Simulation summary

When the Pt/Ru(0001) surface (T = 180 °C, p = 10000 Pa) is calculated with RPBE (remark: counted from water less hydrogen), the energy of adsorbed O is 2.26 eV.